crystal & functional & interfacial work of separation [J/m²] & minimum interfacial distance [angstrom] & interface dipole barrier [eV] \\
\hline
cubic KF(100)/rhombohedral LiRhO$_{2}$(0001) & r2SCAN+rVV10 & 0.682 & 1.79 & -0.151 \\
trigonal La$_{2}$O$_{3}$(0001)/rhombohedral InSe(0001) & r2SCAN+rVV10 & 0.419 & 3.37 & 0.0801 \\